Computed values

We ran r²SCAN on an O atom (bonded to 2 In and 1 Ga; to 3 In and 1 Ga without the defect; 2.63 Å from the defect) at an O vacancy (charge +2; the missing O was bonded to 2 In, 1 Ga and 1 Zn; nearest metals Zn at 2.3 Å, Ga at 2.3 Å, In at 2.4 Å, In at 2.4 Å and Zn at 3.7 Å) in amorphous phase of InGaZnO4 (3 K/ps quench) (remark: not checked against measurements; a learned potential made the glass; without the cell's charged background, about 0.2 eV higher per unit of positive charge; with the core hole its sign may differ) and found that its initial-state ΔBE(O 1s) vs. the O mean in the defect-free film is 0.17 eV and its initial-state O 1s core-level binding energy shift relative to the same atom in the defect-free structure is 0.11 eV.